Formula & Symmetry & Case & Theory & Result \\
\hline
TiAl3-type Pd$_3$Ta & - & - & PBEsol & near-Fermi-level density of states (DOS, window half-width ≈ 0.4 eV) 0.392 states/eV per atom \\
Pt2Ni2Cu5Al & C2 & - & r2SCAN & computed bandgap 0.00 eV \\
AgNiRu$_2$ & Cmmm, no. 65 & substitutional indium on the silver site (In$_\text{Ag}$), on 1 of 9 sublattice sites & HSEsol & near-Fermi-level density of states (DOS, window half-width ≈ 0.4 eV) 0.797 states/eV per atom \\
MnTi$_6$P$_2$ & P$\bar{6}$2m, no. 189 & - & PET-OMat-S (machine-learned potential) & modulus of rigidity (Hill average) 70.48 GPa; Hill-averaged Young's modulus 182.3 GPa; single-crystal elastic constant C11 239.9 GPa; single-crystal elastic constant C12 95.74 GPa; single-crystal elastic constant C13 115.2 GPa; single-crystal elastic constant C33 191.9 GPa \\